Crystal	Case	Functional	Remark	Result
hydroxylated α-cristobalite SiO2(101) (single silanols, 4.9 OH/nm²)	band of the rock of CH3 bonded to Si (mixed with the antisymmetric Si-C stretch of CH3 bonded to Si; the 3rd highest in wavenumber of 3 such; 2 modes per cell) at the reacting site before the step O-SiMe3* + SiCl4 → O-SiCl3* + SiMe3Cl (earlier: SiMe3(NMe2) binds at O-H and loses NMe2 as HNMe2), 1.6 nm² cell	rev-vdW-DF2	not checked against measurements; less sure, as it couples to atoms that were held	infrared intensity per cell for polarization perpendicular to the surface 0.4 km/mol
(0001)-oriented β-Si3N4 with 6.0 NH2 and 6.0 NH surface species per nm²	band of the rock of NH2 bonded to Si (3 modes per cell) at the reacting site after the step N-H* + Hf(MeCp)2Me(OMe) → N-Hf(MeCp)2(OMe)* + CH4, 1.5 nm² cell	GGA-PBEsol	not checked against measurements; the product may have lower forms; rough, from few k-points	in-plane IR intensity per cell (x + y) 300 km/mol